crystal	system	theory	SiF displacement along the outward normal at t = 5.73 fs [Å]	SiF displacement along the outward normal at t = 11.62 fs [Å]	SiF displacement along the outward normal at t = 18.99 fs [Å]	SiF displacement along the outward normal at t = 27.11 fs [Å]	SiF displacement along the outward normal at t = 37.54 fs [Å]	SiF displacement along the outward normal at t = 47.81 fs [Å]
β-Si3N4(0001) with 6.0 NH2 and 6.0 NH per nm², then modified (NH2 replaced by F: 0.7 per nm²)	recoil ejection of SiF from the surface, kick along the outward normal to the group SiF as a whole, which has 3 Si-N bonds to the surface and whose Si lies 2.32 Å below the highest atom, 1.50 nm² cell at 0 K, one trajectory after a recoil of 21.81 eV	r²SCAN molecular dynamics	0.53	1.02	1.55	2.03	2.56	3.00